low-density amorphous InGaZnO4 (5.24 g/cm³), O vacancy (charge +1; the missing O was bonded to 2 In, 1 Ga and 1 Zn; nearest metals Ga at 1.8 Å, Zn at 2.3 Å, In at 2.4 Å, In at 3.1 Å and Ga at 3.7 Å) by HSE06 on r2SCAN geometries (remark: not checked against measurements; a learned potential made the glass; this form is never the stable one in HSE06) -> rms EPR linewidth ΔB_rms (whole pattern, In, Ga and H hyperfine structure) 85.8 mT, square root of the second central moment of the full EPR spectrum due to In, Ga and H hyperfine interactions without the nucleus contributing most 28.3 mT, participation ratio (PR) of the spin density as a fraction of a roughly 170-atom cell 0.032